Computed values

In2GaAl2Sb5 (Cm) by PBE → energy of mixing from In3Al2Sb5 and Ga3Al2Sb5 in the Imm2 structure 3.093 meV/atom